First-principles data

Task: estimate the r2SCAN+rVV10 result for a (101)-oriented surface of Bi24AuSb7S48 (space group No. 1) (remark: may be polar).
Answer: surface energy per unit area 0.4 J m⁻²

Q: What does r2SCAN meta-GGA give for a (001)-oriented surface of LiIn3As2S2 (space group No. 115) (remark: may be polar)?
A: The surface energy per unit area is 0.9 J m⁻².